Simulation summary

Formula  System  Theory  Remark  N 1s CLS vs. the N site with one Hf and 2 C as bonded neighbours in gas-phase TDMAHf [eV]  Initial-state N 1s CLS vs N bonded to 2 C and Hf in Hf(NMe2)4(g) [eV]  Part of the N 1s core-level shift arising from screening of the core hole, referenced to N bonded to 2 C and Hf in tetrakis(dimethylamino)hafnium vapor [eV]
α-cristobalite SiO2(101) surface with 4.9 single silanol groups per nm²  N atom (in C6H20GeHfN3O3; bonded to 2 C and Hf; one of 3 alike) of the adsorbed product of the step Ge-O-H* + Hf(NMe2)4 → Ge-O-Hf(NMe2)3* + HNMe2 (earlier: GeCl4 binds at O-H and loses Cl as HCl, then H2O replaces the grafted group's Cl with OH, releasing HCl (three times)), 0.61 nm⁻² coverage  r²SCAN ΔSCF on r²SCAN+rVV10 geometries  not checked against measurements; the product may have lower forms  -0.06  0.45  -0.51